Relaxed structures from a DFT study of Si2H6 adsorbed on Ni-terminated δ-Ni2Si(100) (axes b < a < c) precovered with 5.7 CO per nm²

They can include metastable forms and reference structures, such as a clean host or a free molecule. Learned potentials proposed many of the starting structures, and made any amorphous part.

A slab (C6H6Ni48O6Si26), relaxed in rev-vdW-DF2 with the first 32 atoms held:
92
Lattice="10.2355 0 0 -0.551 10.2207 0 0 0 25" pbc="T T F"
Ni 0.311 1.679 6
Ni 7.85 4.234 6
Ni 5.154 6.789 6
Ni 2.457 9.344 6
Ni 4.737 0.949 6.646
Ni 2.041 3.504 6.646
Ni 9.58 6.059 6.646
Ni 6.883 8.614 6.646
Si 9.008 0.055 6.872
Si 6.311 2.61 6.872
Si 3.615 5.165 6.872
Si 0.918 7.72 6.872
Si 2.542 1.332 7.232
Si -0.155 3.887 7.232
Si 7.384 6.443 7.232
Si 4.687 8.998 7.232
Ni 8.507 2.226 7.459
Ni 5.81 4.782 7.459
Ni 3.114 7.337 7.459
Ni 0.417 9.892 7.459
Ni 6.777 0.401 8.104
Ni 4.081 2.956 8.104
Ni 1.384 5.511 8.104
Ni 8.923 8.067 8.104
Ni 0.762 2.154 8.508
Ni 8.3 4.709 8.508
Ni 5.604 7.264 8.508
Ni 2.907 9.819 8.508
Ni 9.268 0.329 9.154
Ni 6.571 2.884 9.154
Ni 3.874 5.439 9.154
Ni 1.178 7.994 9.154
Si 5.004 1.234 9.293
Si 2.3 3.787 9.285
Si 9.853 6.346 9.339
Si 7.151 8.896 9.288
Si 8.752 2.483 9.736
Si 6.063 5.043 9.732
Si 3.356 7.592 9.732
Si 0.66 10.143 9.739
Ni 2.784 1.591 9.879
Ni 0.084 4.155 9.911
Ni 7.641 6.706 9.898
Ni 4.929 9.263 9.877
Ni 4.567 3.445 10.622
Ni 7.24 0.905 10.659
Ni 1.84 6.026 10.663
Ni 9.413 8.55 10.672
Ni 0.214 1.567 11.118
Ni 7.77 4.143 11.105
Ni 5.077 6.706 11.095
Ni 2.36 9.224 11.113
Ni 4.644 0.87 11.483
Ni 1.945 3.405 11.46
Ni 6.785 8.548 11.47
Ni 9.514 5.983 11.554
Si 3.518 5.054 12.045
Si 2.442 1.198 12.131
Si 6.172 2.482 12.145
Si 4.574 8.896 12.134
Si 8.333 10.157 12.12
Si 9.966 3.777 12.175
Si 7.286 6.352 12.151
Si 0.791 7.559 12.217
Ni 8.419 2.147 12.632
Ni 5.742 4.706 12.606
Ni 3.039 7.242 12.627
Ni 0.346 9.794 12.644
Ni 3.876 2.836 12.904
Ni 6.61 0.255 12.966
Ni 1.274 5.228 13.018
Ni 8.724 7.97 12.978
C 8.579 2.212 14.396
H 3.742 2.599 14.411
Si 2.337 3.679 14.422
C 5.87 4.856 14.368
C 3.249 7.362 14.381
C 0.557 9.935 14.399
C 6.216 0.098 14.686
C 8.213 7.97 14.676
H 8.886 5.242 14.848
H 1.402 2.629 14.923
Si 0.123 5.464 14.997
O 8.668 2.216 15.543
O 5.941 4.952 15.511
H 0.354 6.857 15.491
O 3.394 7.452 15.518
O 0.701 9.986 15.539
H 2.928 4.412 15.586
O 5.914 0.007 15.791
O 7.805 8.02 15.75
H 0.529 4.558 16.121

A slab (C6H6Ni48O6Si26), relaxed in rev-vdW-DF2 with the first 32 atoms held:
92
Lattice="10.2355 0 0 -0.551 10.2207 0 0 0 25" pbc="T T F"
Ni 0.311 1.679 6
Ni 7.85 4.234 6
Ni 5.154 6.789 6
Ni 2.457 9.344 6
Ni 4.737 0.949 6.646
Ni 2.041 3.504 6.646
Ni 9.58 6.059 6.646
Ni 6.883 8.614 6.646
Si 9.008 0.055 6.872
Si 6.311 2.61 6.872
Si 3.615 5.165 6.872
Si 0.918 7.72 6.872
Si 2.542 1.332 7.232
Si -0.155 3.887 7.232
Si 7.384 6.443 7.232
Si 4.687 8.998 7.232
Ni 8.507 2.226 7.459
Ni 5.81 4.782 7.459
Ni 3.114 7.337 7.459
Ni 0.417 9.892 7.459
Ni 6.777 0.401 8.104
Ni 4.081 2.956 8.104
Ni 1.384 5.511 8.104
Ni 8.923 8.067 8.104
Ni 0.762 2.154 8.508
Ni 8.3 4.709 8.508
Ni 5.604 7.264 8.508
Ni 2.907 9.819 8.508
Ni 9.268 0.329 9.154
Ni 6.571 2.884 9.154
Ni 3.874 5.439 9.154
Ni 1.178 7.994 9.154
Si 5.011 1.227 9.314
Si 2.311 3.787 9.292
Si 9.848 6.344 9.292
Si 7.146 8.902 9.313
Si 8.751 2.484 9.745
Si 6.042 5.048 9.749
Si 3.364 7.601 9.701
Si 0.671 10.137 9.749
Ni 2.794 1.592 9.884
Ni 0.097 4.153 9.871
Ni 7.63 6.708 9.884
Ni 4.925 9.248 9.92
Ni 7.246 0.896 10.641
Ni 1.875 6.03 10.643
Ni 4.546 3.447 10.659
Ni 9.388 8.557 10.659
Ni 0.24 1.58 11.086
Ni 7.755 4.157 11.088
Ni 4.982 6.693 11.153
Ni 2.37 9.167 11.155
Ni 4.651 0.837 11.505
Ni 1.97 3.415 11.48
Ni 9.495 5.983 11.48
Ni 6.777 8.522 11.505
Si 2.451 1.212 12.141
Si 6.185 2.476 12.138
Si 9.997 3.798 12.119
Si 7.269 6.346 12.14
Si 8.331 10.142 12.138
Si 3.481 5.051 12.163
Si 0.812 7.58 12.165
Si 4.564 8.866 12.218
Ni 8.457 2.173 12.588
Ni 5.735 4.703 12.626
Ni 0.343 9.812 12.626
Ni 1.246 5.365 12.912
Ni 3.026 7.242 12.921
Ni 6.664 0.281 12.957
Ni 3.933 2.799 12.968
Ni 8.774 7.911 12.968
C 8.77 2.494 14.303
C 5.991 4.821 14.375
H 0.887 4.987 14.369
C 0.448 10.071 14.376
C 6.692 0.306 14.73
C 3.721 2.528 14.704
C 8.519 7.676 14.703
Si 2.063 6.221 14.817
Si 3.895 8.151 14.9
H 5.365 7.897 14.98
H 3.561 9.604 14.991
O 8.983 2.71 15.413
O 1.04 0.025 15.513
O 6.165 4.87 15.512
H 2.911 5.338 15.668
H 1.141 7.019 15.675
O 3.588 2.328 15.829
O 8.329 7.523 15.827
O 6.782 0.397 15.873
H 3.39 7.608 16.216

A slab (C6H6Ni48O6Si26), relaxed in rev-vdW-DF2 with the first 32 atoms held:
92
Lattice="10.2355 0 0 -0.551 10.2207 0 0 0 25" pbc="T T F"
Ni 0.311 1.679 6
Ni 7.85 4.234 6
Ni 5.154 6.789 6
Ni 2.457 9.344 6
Ni 4.737 0.949 6.646
Ni 2.041 3.504 6.646
Ni 9.58 6.059 6.646
Ni 6.883 8.614 6.646
Si 9.008 0.055 6.872
Si 6.311 2.61 6.872
Si 3.615 5.165 6.872
Si 0.918 7.72 6.872
Si 2.542 1.332 7.232
Si -0.155 3.887 7.232
Si 7.384 6.443 7.232
Si 4.687 8.998 7.232
Ni 8.507 2.226 7.459
Ni 5.81 4.782 7.459
Ni 3.114 7.337 7.459
Ni 0.417 9.892 7.459
Ni 6.777 0.401 8.104
Ni 4.081 2.956 8.104
Ni 1.384 5.511 8.104
Ni 8.923 8.067 8.104
Ni 0.762 2.154 8.508
Ni 8.3 4.709 8.508
Ni 5.604 7.264 8.508
Ni 2.907 9.819 8.508
Ni 9.268 0.329 9.154
Ni 6.571 2.884 9.154
Ni 3.874 5.439 9.154
Ni 1.178 7.994 9.154
Si 4.999 1.233 9.29
Si 2.31 3.787 9.308
Si 9.849 6.346 9.296
Si 7.148 8.894 9.291
Si 6.058 5.032 9.736
Si 0.671 10.147 9.725
Si 8.751 2.478 9.754
Si 3.347 7.596 9.757
Ni 2.783 1.593 9.908
Ni 0.093 4.156 9.881
Ni 7.635 6.706 9.88
Ni 4.926 9.256 9.876
Ni 7.233 0.874 10.623
Ni 4.561 3.443 10.654
Ni 1.844 6.024 10.669
Ni 9.417 8.579 10.674
Ni 0.283 1.604 11.054
Ni 7.79 4.158 11.089
Ni 5.083 6.684 11.076
Ni 2.318 9.239 11.155
Ni 4.657 0.876 11.48
Ni 1.961 3.438 11.504
Ni 9.519 6.026 11.49
Ni 6.767 8.511 11.48
Si 6.218 2.476 12.148
Si 9.985 3.85 12.137
Si 3.504 5.026 12.127
Si 7.304 6.35 12.14
Si 4.567 8.922 12.139
Si 8.294 10.098 12.099
Si 2.468 1.241 12.191
Si 0.793 7.655 12.24
Ni 8.502 2.123 12.496
Ni 5.767 4.706 12.598
Ni 3.078 7.237 12.601
Ni 0.303 9.932 12.71
Ni 6.632 0.269 12.952
Ni 3.965 2.824 12.978
Ni 1.246 5.404 12.99
Ni 8.77 7.934 12.989
H 8.623 2.396 13.999
Si 9.978 1.245 14.113
C 6.111 4.827 14.332
C 3.576 7.193 14.301
H 0.708 2.295 14.563
H 2.844 9.858 14.619
C 6.457 0.104 14.707
C 3.774 2.71 14.735
C 1.03 5.202 14.737
C 8.498 7.764 14.73
Si 1.37 9.622 14.746
H 9.342 0.598 15.3
H 1.156 8.245 15.286
O 3.962 7.094 15.381
O 6.355 4.869 15.455
H 1.465 0.327 15.837
O 5.772 10.217 15.844
O 3.662 2.655 15.878
O 0.873 5.076 15.87
O 8.317 7.649 15.859

A slab (C6H6Ni48O6Si26), relaxed in rev-vdW-DF2 with the first 32 atoms held:
92
Lattice="10.2355 0 0 -0.551 10.2207 0 0 0 25" pbc="T T F"
Ni 0.311 1.679 6
Ni 7.85 4.234 6
Ni 5.154 6.789 6
Ni 2.457 9.344 6
Ni 4.737 0.949 6.646
Ni 2.041 3.504 6.646
Ni 9.58 6.059 6.646
Ni 6.883 8.614 6.646
Si 9.008 0.055 6.872
Si 6.311 2.61 6.872
Si 3.615 5.165 6.872
Si 0.918 7.72 6.872
Si 2.542 1.332 7.232
Si -0.155 3.887 7.232
Si 7.384 6.443 7.232
Si 4.687 8.998 7.232
Ni 8.507 2.226 7.459
Ni 5.81 4.782 7.459
Ni 3.114 7.337 7.459
Ni 0.417 9.892 7.459
Ni 6.777 0.401 8.104
Ni 4.081 2.956 8.104
Ni 1.384 5.511 8.104
Ni 8.923 8.067 8.104
Ni 0.762 2.154 8.508
Ni 8.3 4.709 8.508
Ni 5.604 7.264 8.508
Ni 2.907 9.819 8.508
Ni 9.268 0.329 9.154
Ni 6.571 2.884 9.154
Ni 3.874 5.439 9.154
Ni 1.178 7.994 9.154
Si 5.007 1.224 9.299
Si 2.306 3.786 9.292
Si 9.848 6.341 9.298
Si 7.147 8.9 9.308
Si 8.753 2.484 9.736
Si 6.053 5.041 9.742
Si 3.353 7.591 9.739
Si 0.66 10.148 9.743
Ni 2.793 1.591 9.882
Ni 0.091 4.146 9.892
Ni 7.633 6.713 9.886
Ni 4.93 9.25 9.899
Ni 7.253 0.891 10.623
Ni 4.541 3.45 10.643
Ni 1.851 6.007 10.652
Ni 9.392 8.567 10.662
Ni 0.214 1.583 11.119
Ni 7.771 4.145 11.099
Ni 5.077 6.722 11.078
Ni 2.388 9.26 11.084
Ni 4.673 0.867 11.499
Ni 1.96 3.421 11.482
Ni 9.506 5.971 11.489
Ni 6.812 8.552 11.515
Si 2.459 1.244 12.137
Si 6.207 2.493 12.103
Si 3.498 5.041 12.122
Si 7.296 6.361 12.136
Si 0.801 7.594 12.136
Si 9.984 3.779 12.164
Si 4.626 8.931 12.193
Si 8.346 10.163 12.162
Ni 5.745 4.725 12.589
Ni 3.058 7.275 12.597
Ni 0.367 9.822 12.617
Ni 8.441 2.163 12.651
Ni 6.692 0.313 12.985
Ni 3.95 2.819 12.96
Ni 1.254 5.36 12.967
Ni 8.793 7.92 12.979
H 8.773 2.638 14.101
C 5.823 5.04 14.331
C 3.261 7.439 14.347
C 0.791 9.9 14.333
H 6.442 0.186 14.525
Si 7.541 1.533 14.728
C 3.692 2.605 14.698
C 1.033 5.056 14.696
C 8.665 7.442 14.678
H 6.598 2.554 15.276
O 1.134 9.912 15.433
O 5.829 5.283 15.456
O 3.393 7.534 15.486
O 3.499 2.462 15.823
O 0.87 4.812 15.808
O 8.577 7.039 15.752
H 8.77 9.671 16.463
Si 8.738 0.807 16.619
H 9.822 1.794 16.904
H 7.76 0.797 17.747

A slab (C6H6Ni48O6Si26), relaxed in rev-vdW-DF2 with the first 32 atoms held:
92
Lattice="10.2355 0 0 -0.551 10.2207 0 0 0 25" pbc="T T F"
Ni 0.311 1.679 6
Ni 7.85 4.234 6
Ni 5.154 6.789 6
Ni 2.457 9.344 6
Ni 4.737 0.949 6.646
Ni 2.041 3.504 6.646
Ni 9.58 6.059 6.646
Ni 6.883 8.614 6.646
Si 9.008 0.055 6.872
Si 6.311 2.61 6.872
Si 3.615 5.165 6.872
Si 0.918 7.72 6.872
Si 2.542 1.332 7.232
Si -0.155 3.887 7.232
Si 7.384 6.443 7.232
Si 4.687 8.998 7.232
Ni 8.507 2.226 7.459
Ni 5.81 4.782 7.459
Ni 3.114 7.337 7.459
Ni 0.417 9.892 7.459
Ni 6.777 0.401 8.104
Ni 4.081 2.956 8.104
Ni 1.384 5.511 8.104
Ni 8.923 8.067 8.104
Ni 0.762 2.154 8.508
Ni 8.3 4.709 8.508
Ni 5.604 7.264 8.508
Ni 2.907 9.819 8.508
Ni 9.268 0.329 9.154
Ni 6.571 2.884 9.154
Ni 3.874 5.439 9.154
Ni 1.178 7.994 9.154
Si 5 1.236 9.299
Si 2.308 3.786 9.304
Si 9.851 6.337 9.298
Si 7.151 8.897 9.283
Si 8.751 2.481 9.741
Si 6.055 5.037 9.74
Si 3.356 7.595 9.74
Si 0.658 10.149 9.741
Ni 2.782 1.594 9.902
Ni 0.094 4.141 9.901
Ni 7.635 6.705 9.872
Ni 4.936 9.263 9.872
Ni 7.242 0.899 10.654
Ni 4.548 3.459 10.653
Ni 1.862 6.005 10.652
Ni 9.394 8.557 10.653
Ni 0.229 1.59 11.108
Ni 7.78 4.148 11.091
Ni 5.078 6.709 11.085
Ni 2.376 9.271 11.089
Ni 4.659 0.87 11.492
Ni 1.974 3.434 11.509
Ni 9.504 5.977 11.49
Ni 6.814 8.543 11.473
Si 6.183 2.491 12.131
Si 3.509 5.055 12.15
Si 7.297 6.358 12.124
Si 0.808 7.584 12.124
Si 4.611 8.91 12.124
Si 8.345 10.159 12.123
Si 2.452 1.252 12.18
Si 10.007 3.796 12.179
Ni 8.432 2.162 12.608
Ni 5.76 4.727 12.603
Ni 3.063 7.286 12.599
Ni 0.354 9.809 12.607
Ni 6.646 0.251 12.97
Ni 3.934 2.838 12.973
Ni 1.272 5.361 12.974
Ni 8.776 7.924 12.969
H 4.451 2.361 14.336
C 6.008 4.933 14.343
H 0.728 5.85 14.322
C 3.286 7.595 14.327
C 8.485 2.298 14.371
C 0.483 9.803 14.372
C 6.398 0.005 14.705
C 8.513 7.643 14.696
Si 3.135 2.945 15.208
Si 1.474 4.648 15.233
O 3.436 7.811 15.448
O 8.471 2.364 15.52
O 6.17 5.063 15.475
O 0.551 9.738 15.52
H 2.454 1.684 15.615
H 0.251 3.996 15.787
O 8.331 7.446 15.815
O 5.678 10.063 15.831
H 4.056 3.317 16.331
H 1.942 5.637 16.255

A slab (C6H6Ni48O6Si26), relaxed in rev-vdW-DF2 with the first 32 atoms held:
92
Lattice="10.2355 0 0 -0.551 10.2207 0 0 0 25" pbc="T T F"
Ni 0.311 1.679 6
Ni 7.85 4.234 6
Ni 5.154 6.789 6
Ni 2.457 9.344 6
Ni 4.737 0.949 6.646
Ni 2.041 3.504 6.646
Ni 9.58 6.059 6.646
Ni 6.883 8.614 6.646
Si 9.008 0.055 6.872
Si 6.311 2.61 6.872
Si 3.615 5.165 6.872
Si 0.918 7.72 6.872
Si 2.542 1.332 7.232
Si -0.155 3.887 7.232
Si 7.384 6.443 7.232
Si 4.687 8.998 7.232
Ni 8.507 2.226 7.459
Ni 5.81 4.782 7.459
Ni 3.114 7.337 7.459
Ni 0.417 9.892 7.459
Ni 6.777 0.401 8.104
Ni 4.081 2.956 8.104
Ni 1.384 5.511 8.104
Ni 8.923 8.067 8.104
Ni 0.762 2.154 8.508
Ni 8.3 4.709 8.508
Ni 5.604 7.264 8.508
Ni 2.907 9.819 8.508
Ni 9.268 0.329 9.154
Ni 6.571 2.884 9.154
Ni 3.874 5.439 9.154
Ni 1.178 7.994 9.154
Si 5.003 1.228 9.303
Si 2.306 3.782 9.293
Si 9.843 6.336 9.298
Si 7.145 8.889 9.307
Si 6.042 5.036 9.736
Si 3.353 7.586 9.734
Si 8.726 2.467 9.801
Si 0.644 10.128 9.796
Ni 2.792 1.595 9.894
Ni 0.095 4.146 9.893
Ni 7.614 6.682 9.894
Ni 4.92 9.241 9.889
Ni 7.18 0.804 10.571
Ni 9.305 8.488 10.566
Ni 4.579 3.459 10.673
Ni 1.86 6.03 10.661
Ni 0.341 1.711 11.057
Ni 7.77 4.244 11.088
Ni 5.085 6.731 11.071
Ni 2.476 9.288 11.066
Ni 4.696 0.911 11.504
Ni 2.024 3.477 11.496
Ni 9.55 6 11.499
Ni 6.828 8.541 11.513
Si 3.536 5.089 12.141
Si 2.5 1.276 12.185
Ni 8.465 2.163 12.242
Si 6.229 2.528 12.197
Si -0.207 3.835 12.185
Si 7.354 6.392 12.182
Si 0.839 7.632 12.155
Si 4.653 8.953 12.17
Ni 0.364 9.846 12.232
Si 8.356 10.163 12.207
Ni 5.776 4.777 12.634
Ni 3.093 7.322 12.622
Ni 6.703 0.331 12.956
Ni 3.988 2.862 12.999
Ni 1.308 5.408 12.988
Ni 8.877 7.979 12.952
C 5.801 5.188 14.356
C 3.252 7.619 14.362
C 6.562 0.097 14.703
C 1.234 5.202 14.741
C 8.815 7.777 14.708
C 3.865 2.644 14.753
H 8.57 4.247 14.83
H 0.962 2.062 14.858
H 9.567 0.375 15.411
O 5.753 5.497 15.464
O 3.33 7.816 15.493
O 8.776 7.607 15.845
O 5.9 10.121 15.831
Si -0.076 1.668 15.86
O 3.811 2.495 15.892
O 1.217 5.066 15.885
Si 8.506 3.339 16.02
H 7.139 2.742 16.061
H 0.592 1.46 17.179
H 8.712 4.168 17.244

A slab (C6H6Ni48O6Si26), relaxed in rev-vdW-DF2 with the first 32 atoms held:
92
Lattice="10.2355 0 0 -0.551 10.2207 0 0 0 27.5" pbc="T T F"
Ni 0.311 1.679 6
Ni 7.85 4.234 6
Ni 5.154 6.789 6
Ni 2.457 9.344 6
Ni 4.737 0.949 6.646
Ni 2.041 3.504 6.646
Ni 9.58 6.059 6.646
Ni 6.883 8.614 6.646
Si 9.008 0.055 6.872
Si 6.311 2.61 6.872
Si 3.615 5.165 6.872
Si 0.918 7.72 6.872
Si 2.542 1.332 7.232
Si -0.155 3.887 7.232
Si 7.384 6.443 7.232
Si 4.687 8.998 7.232
Ni 8.507 2.226 7.459
Ni 5.81 4.782 7.459
Ni 3.114 7.337 7.459
Ni 0.417 9.892 7.459
Ni 6.777 0.401 8.104
Ni 4.081 2.956 8.104
Ni 1.384 5.511 8.104
Ni 8.923 8.067 8.104
Ni 0.762 2.154 8.508
Ni 8.3 4.709 8.508
Ni 5.604 7.264 8.508
Ni 2.907 9.819 8.508
Ni 9.268 0.329 9.154
Ni 6.571 2.884 9.154
Ni 3.874 5.439 9.154
Ni 1.178 7.994 9.154
Si 5.002 1.224 9.308
Si 2.301 3.783 9.305
Si 9.845 6.334 9.308
Si 7.143 8.893 9.305
Si 6.06 5.045 9.724
Si 0.666 10.155 9.724
Si 8.723 2.455 9.802
Si 3.331 7.565 9.802
Ni 2.801 1.607 9.901
Ni 0.064 4.118 9.904
Ni 7.644 6.717 9.899
Ni 4.907 9.231 9.904
Ni 7.168 0.814 10.565
Ni 1.775 5.923 10.564
Ni 4.576 3.479 10.673
Ni 9.416 8.588 10.668
Ni 0.344 1.617 11.069
Ni 7.788 4.263 11.065
Ni 5.188 6.729 11.068
Ni 2.398 9.376 11.063
Ni 4.705 0.909 11.516
Ni 1.998 3.473 11.511
Ni 9.547 6.015 11.514
Ni 6.843 8.582 11.512
Si 2.502 1.294 12.178
Ni 8.479 2.197 12.217
Si 6.235 2.538 12.164
Si -0.184 3.857 12.225
Si 3.545 5.085 12.167
Si 7.343 6.403 12.173
Ni 3.086 7.307 12.215
Si 0.845 7.647 12.152
Si 4.658 8.97 12.223
Si 8.388 10.197 12.165
Ni 5.797 4.767 12.653
Ni 0.405 9.876 12.654
Ni 6.743 0.369 12.961
Ni 3.987 2.864 12.999
Ni 1.349 5.478 12.959
Ni 8.837 7.968 12.99
C 6.04 4.945 14.4
C 0.645 10.024 14.404
C 6.77 0.32 14.732
C 3.748 2.676 14.745
C 1.322 5.48 14.728
C 8.678 7.682 14.73
O 6.196 5.037 15.536
O 0.799 10.088 15.543
O 6.815 0.294 15.88
O 3.572 2.555 15.875
O 1.312 5.506 15.877
O 8.584 7.46 15.854
H 0.288 2.423 16.901
Si 0.491 2.53 18.381
H 2.712 0.262 18.623
H 1.422 3.668 18.642
H 9.408 2.836 19.01
H -0.08 9.61 18.952
Si 1.381 0.538 19.24
H 1.554 0.654 20.719

A slab (C6H6Ni48O6Si26), relaxed in rev-vdW-DF2 with the first 32 atoms held:
92
Lattice="10.2355 0 0 -0.551 10.2207 0 0 0 27.5" pbc="T T F"
Ni 0.311 1.679 6
Ni 7.85 4.234 6
Ni 5.154 6.789 6
Ni 2.457 9.344 6
Ni 4.737 0.949 6.646
Ni 2.041 3.504 6.646
Ni 9.58 6.059 6.646
Ni 6.883 8.614 6.646
Si 9.008 0.055 6.872
Si 6.311 2.61 6.872
Si 3.615 5.165 6.872
Si 0.918 7.72 6.872
Si 2.542 1.332 7.232
Si -0.155 3.887 7.232
Si 7.384 6.443 7.232
Si 4.687 8.998 7.232
Ni 8.507 2.226 7.459
Ni 5.81 4.782 7.459
Ni 3.114 7.337 7.459
Ni 0.417 9.892 7.459
Ni 6.777 0.401 8.104
Ni 4.081 2.956 8.104
Ni 1.384 5.511 8.104
Ni 8.923 8.067 8.104
Ni 0.762 2.154 8.508
Ni 8.3 4.709 8.508
Ni 5.604 7.264 8.508
Ni 2.907 9.819 8.508
Ni 9.268 0.329 9.154
Ni 6.571 2.884 9.154
Ni 3.874 5.439 9.154
Ni 1.178 7.994 9.154
Si 5.002 1.224 9.305
Si 2.301 3.783 9.304
Si 9.844 6.334 9.306
Si 7.143 8.893 9.305
Si 6.06 5.045 9.724
Si 0.666 10.154 9.725
Si 8.724 2.455 9.801
Si 3.33 7.565 9.801
Ni 2.801 1.606 9.897
Ni 0.065 4.119 9.903
Ni 7.644 6.717 9.899
Ni 4.907 9.229 9.903
Ni 7.168 0.813 10.565
Ni 1.774 5.925 10.566
Ni 4.575 3.479 10.669
Ni 9.418 8.588 10.671
Ni 0.344 1.62 11.065
Ni 7.79 4.264 11.065
Ni 5.186 6.729 11.067
Ni 2.397 9.373 11.065
Ni 4.706 0.906 11.511
Ni 2.001 3.471 11.51
Ni 9.548 6.016 11.513
Ni 6.842 8.581 11.512
Si 2.504 1.293 12.172
Ni 8.478 2.196 12.216
Si 6.237 2.536 12.16
Si -0.183 3.856 12.22
Si 3.546 5.086 12.162
Si 7.346 6.403 12.174
Ni 3.084 7.307 12.218
Si 0.842 7.644 12.166
Si 4.659 8.967 12.221
Si 8.387 10.196 12.163
Ni 5.797 4.767 12.649
Ni 0.405 9.877 12.648
Ni 6.743 0.366 12.959
Ni 3.993 2.861 12.991
Ni 1.351 5.472 12.961
Ni 8.832 7.972 12.994
C 5.999 4.976 14.398
C 0.61 10.095 14.395
C 6.702 0.339 14.729
C 3.8 2.634 14.736
C 1.324 5.429 14.731
C 8.625 7.756 14.741
O 1.285 0.005 15.531
O 6.12 5.097 15.536
O 6.683 0.333 15.878
O 3.671 2.471 15.867
O 1.319 5.406 15.88
O 8.484 7.609 15.872
H 1.385 2.699 18.016
H 4.195 4.989 18.37
H 5.028 2.732 18.674
Si 4.128 3.779 19.244
Si 1.923 2.994 19.378
H 1.049 4.021 20.02
H 1.864 1.744 20.192
H 4.627 4.146 20.603

A slab (C6Ni48O6Si24), relaxed in rev-vdW-DF2 with the first 32 atoms held:
84
Lattice="10.2355 0 0 -0.551 10.2207 0 0 0 25" pbc="T T F"
Ni 0.311 1.679 6
Ni 7.85 4.234 6
Ni 5.154 6.789 6
Ni 2.457 9.344 6
Ni 4.737 0.949 6.646
Ni 2.041 3.504 6.646
Ni 9.58 6.059 6.646
Ni 6.883 8.614 6.646
Si 9.008 0.055 6.872
Si 6.311 2.61 6.872
Si 3.615 5.165 6.872
Si 0.918 7.72 6.872
Si 2.542 1.332 7.232
Si -0.155 3.887 7.232
Si 7.384 6.443 7.232
Si 4.687 8.998 7.232
Ni 8.507 2.226 7.459
Ni 5.81 4.782 7.459
Ni 3.114 7.337 7.459
Ni 0.417 9.892 7.459
Ni 6.777 0.401 8.104
Ni 4.081 2.956 8.104
Ni 1.384 5.511 8.104
Ni 8.923 8.067 8.104
Ni 0.762 2.154 8.508
Ni 8.3 4.709 8.508
Ni 5.604 7.264 8.508
Ni 2.907 9.819 8.508
Ni 9.268 0.329 9.154
Ni 6.571 2.884 9.154
Ni 3.874 5.439 9.154
Ni 1.178 7.994 9.154
Si 5.002 1.225 9.299
Si 2.306 3.784 9.293
Si 9.842 6.338 9.299
Si 7.143 8.888 9.306
Si 6.043 5.036 9.735
Si 3.356 7.582 9.735
Si 8.731 2.469 9.796
Si 0.648 10.127 9.796
Ni 2.793 1.596 9.893
Ni 0.097 4.152 9.893
Ni 7.613 6.685 9.895
Ni 4.917 9.238 9.895
Ni 7.181 0.806 10.564
Ni 9.307 8.491 10.564
Ni 4.575 3.463 10.671
Ni 1.865 6.032 10.672
Ni 0.345 1.713 11.055
Ni 7.784 4.251 11.074
Ni 5.091 6.72 11.08
Ni 2.478 9.275 11.077
Ni 4.695 0.909 11.501
Ni 2.023 3.483 11.495
Ni 9.545 6.013 11.502
Ni 6.822 8.549 11.514
Si 2.502 1.273 12.178
Ni 8.47 2.171 12.232
Si 6.233 2.526 12.162
Si 10.026 3.843 12.178
Si 3.541 5.084 12.159
Si 7.347 6.405 12.186
Si 0.841 7.635 12.166
Si 4.653 8.957 12.187
Ni 0.366 9.851 12.233
Si 8.359 10.17 12.181
Ni 5.791 4.762 12.631
Ni 3.098 7.312 12.633
Ni 6.714 0.347 12.951
Ni 3.986 2.858 12.994
Ni 1.295 5.408 12.995
Ni 8.875 7.997 12.951
C 6 4.984 14.376
C 3.339 7.503 14.378
C 6.655 0.265 14.717
C 3.781 2.638 14.74
C 1.112 5.165 14.74
C 8.818 7.911 14.717
O 6.126 5.126 15.511
O 3.5 7.61 15.512
O 6.618 0.21 15.865
O 3.643 2.484 15.871
O 0.988 4.997 15.871
O 8.784 7.849 15.865
